HSEsol predicts that a 2D slab of VAsCl (remark: doubtful: this k-mesh is coarse for a metal) has a vacuum work function of 3.77 eV. PBEsol predicts that Ga4PAsSb2 [Cm] has an E_f of -0.20 eV/atom. LDA predicts that EuAl2Si2 [P-3m1] has a maximum local spin moment of 6.985 Bohr magnetons. PBEsol predicts that HfSn3O8 [C222] has a m_e* of 0.32 m_0. PBE predicts that CdC6 [P6/mmm] has an atomic volume of 18.9 A^3/atom. PBEsol predicts that Ta3Ge2Si4 [C2] (+2% uniaxial strain along [100]) has a D(E) averaged from about 0.2 eV below to about 0.2 eV above E_F of 0.368 states/eV per atom. PET-OMat-S (machine-learned potential) predicts that YBiCr2O6 [R3] has an elastic stiffness coefficient c44 of 65.66 GPa. PBEsol gives CsGeClI2 [P4/mmm] a K_0 of 24 GPa.